Computed values

Formula	Symmetry	Case	Method	Remark	¹¹B isotropic HFCC [MHz]	Axial part b of the boron-11 hyperfine tensor (where A∥ = a + 2b) [MHz]	¹¹B quadrupolar coupling constant C<sub>Q</sub> [MHz]	Voronoi atomic spin population ρ [electrons]
boron nitride	F-43m	oxygen–sulfur complex (ON–SN), charge +1, spin 1/2, about Cs symmetry, nucleus: B with 3 N at 1.53 to 1.54 Å and 1 S at 1.79 Å, 2.95 Å from the atom with the most spin, mean of 2 alike	DD-PBE0 on HSE06 geometries	this charge is never the stable one	6.42	1.67	0.90	0.019